First-principles data

formula; symmetry; case; functional; remark; formation energy [eV]
Ag2TeS; Cmc21; neutral Ag vacancy (next to 3 Ag, 1 S and 2 Te), 32-atom cell, from the pure elements; HSE; doubtful: it includes the strain energy of another functional's geometry; 0.22
In12ScSr3; P4/mmm, No. 123; neutral V_Sr (site 2 of 2), 32-atom supercell, elemental reference states; r2SCAN+D3(BJ)-ATM; -; 2.21
Bi3AsS3; P21/m, No. 11; neutral Bi_S (site 2 of 3), 28-atom supercell, elemental reference states; r²SCAN; -; 1.87
Al2InBN4; P-42m, No. 111; neutral V_N, 32-atom supercell, elemental reference states; GGA-PBEsol; doubtful; 2.53
Cu4AuCa; F-43m, No. 216; neutral Ca_Au, 24-atom supercell, elemental reference states; GGA-PBEsol; -; 0.82
YScSn; P4/nmm; neutral Sc-on-Sn antisite, 24-atom cell, from the pure elements; BLYP; doubtful: it includes the strain energy of another functional's geometry; 2.77
ZrCu2SSeTe; P-1, No. 2; neutral Se_Cu (next to 1 Cu, 2 S, 2 Se and 2 Zr), 24-atom supercell, elemental reference states; r2SCAN+rVV10; -; 1.76
ordered LaZn2Sn0.5Ge1.5; P-4m2, No. 115; neutral Sn_Ge (4-fold site), 30-atom supercell, elemental reference states; MS0; doubtful: it includes the strain energy of another functional's geometry; 0.07
Cr3WNb4N4; Amm2, No. 38; neutral V_N (site 3 of 3), 24-atom supercell, elemental reference states; MACE-MPA-0 (machine-learned potential); -; 1.89
Ta7Mo; P2/m; neutral Mo-on-Ta antisite (site 2 of 4), 32-atom cell, Ta-rich; HSE; doubtful: it includes the strain energy of another functional's geometry; 0.06
Sn2SiGe3; I-4m2, No. 119; neutral V_Ge (next to 4 Sn), 30-atom supercell, elemental reference states; optPBE-vdW; doubtful: it includes the strain energy of another functional's geometry; 0.52
Ga5InTeSe5; -; neutral V_Ga (site 4 of 5) in a sheet, 36-atom supercell, elemental reference states; HSE; doubtful: it includes the strain energy of another functional's geometry; 3.35
YLaBa2Se4; P2/m, No. 10; neutral V_Ba (site 2 of 2), 32-atom supercell, elemental reference states; N12; doubtful: it includes the strain energy of another functional's geometry; 1.70
Sn3Au3CuIn2; P3m1, No. 156; neutral V_In (4-fold site), 36-atom supercell, elemental reference states; r²SCAN; -; 0.76
MnS2O6F2; P-3, No. 147; neutral V_F, 33-atom supercell, elemental reference states; DFT-LDA; doubtful: it includes the strain energy of another functional's geometry; 3.26
Ga5Ba3; P63/mmc, No. 194; neutral V_Ga (4-fold site), in the gallium-rich limit, using a cell of 32 atoms; GGA-PBEsol; -; 1.69
ordered Ba0.5Ca0.5AuSb; P-3m1, No. 164; neutral V_Au, 24-atom supercell, elemental reference states; r²SCAN; -; 0.73
V5Ga2Si; Fmmm; neutral Si-on-Ga antisite, 32-atom cell, from the pure elements; GGA-PBEsol; -; -1.21
CuNiSr2As2; P-6m2, No. 187; neutral Cu_As (next to 3 Ni), 24-atom supercell, elemental reference states; HSE; doubtful: it includes the strain energy of another functional's geometry; 3.24
NiPt6W; P4/mmm, No. 123; neutral V_Ni, 32-atom supercell, elemental reference states; r²SCAN; doubtful; 0.45
Zn3Cd3SeTe5; P3m1, No. 156; neutral Te_Zn (next to 1 Se and 3 Te), 36-atom supercell, elemental reference states; GGA-PBEsol; -; 2.31
Sc2C3N6; C2/m, No. 12; neutral V_N (site 1 of 3), 33-atom supercell, elemental reference states; r²SCAN; -; 2.78
Co12Mo2WNb; Imm2, No. 44; neutral Mo_Co (site 1 of 6), 32-atom supercell, elemental reference states; SevenNet-0 (machine-learned potential); -; 0.58
ScGe2TaO8; I-4, No. 82; neutral V_Ge (site 2 of 2), 24-atom supercell, elemental reference states; MACE-MPA-0 (machine-learned potential); -; 10.18
Zr8N2O; C2/m, No. 12; neutral V_N, 33-atom supercell, elemental reference states; GGA-PBEsol; -; 4.45
Zr2Pd4ZnAl; P-3m1; neutral Zr-on-Al antisite, 72-atom cell, from the pure elements; GGA-PBEsol; doubtful; 1.32
Hf3C2Sb; P63/mmc; neutral Hf interstitial, 36-atom cell, from the pure elements; GGA-PBEsol; doubtful: the cell, or its vacuum, may be too small for this result; 4.85
TaSi2; P3212, No. 153; neutral V_Si, in the tantalum-rich limit, using a cell of 27 atoms; MACE-MPA-0 (machine-learned potential); -; 1.13
Cu3BaS3; R-3, No. 148; neutral V_S, 28-atom supercell, elemental reference states; PET-OMAD-S (machine-learned potential); -; 1.64
Na2B2Se7; P-1, No. 2; neutral O_i, 44-atom supercell, elemental reference states; GGA-PBEsol; -; -1.45
La2Ir4AlSn3; P-4m2; neutral Sn vacancy (5-fold site), 30-atom cell, from the pure elements; r²SCAN; -; 3.04
Cr2ZnBaO8; R-3, No. 148; neutral V_Cr, 36-atom supercell, elemental reference states; r²SCAN; -; 14.54